Computed values

RPBE on rescaled rev-vdW-DF2 geometries run on Hf in place of one Pd atom 1.9 Å below the Pd(100) surface (remark: the same calculation in rev-vdW-DF2 missed its lab check on pure metals) finished: energy to replace one palladium atom with hafnium using the elemental solids as reservoirs = -4.27 eV, energy change on moving the impurity to this site from an equivalent site 3.9 Å below the surface = -0.24 eV
RPBE on rescaled rev-vdW-DF2 geometries run on Pt_Co defect 0.9 Å beneath the Co/Si-terminated (100) surface of CoSi (remark: the same calculation in rev-vdW-DF2 missed its lab check on pure metals; the clean slab may be magnetic) finished: reaction energy for substituting Pt for Co, consuming solid Pt and forming ferromagnetic solid Co = -0.19 eV
rev-vdW-DF2 run on single Sc dopant replacing a host atom 2.2 Å under the Ir(111) surface (remark: this method missed its lab check on pure metals) finished: energy to replace one iridium atom with scandium using the elemental solids as reservoirs = -2.75 eV, energy change on moving the impurity to this site from an equivalent site 4.4 Å below the surface = -0.63 eV
r²SCAN+rVV10 on rescaled rev-vdW-DF2 geometries run on O_Ni in NiAl(100) (Al-terminated, site depth 4.3 Å), optimized geometry has O off its nominal site (remark: the same calculation in rev-vdW-DF2 missed its lab check on pure metals; the clean slab may be magnetic) finished: substitutional incorporation energy of O from H2O gas, with H2 released and the displaced Ni placed in ferromagnetic solid Ni = 1.19 eV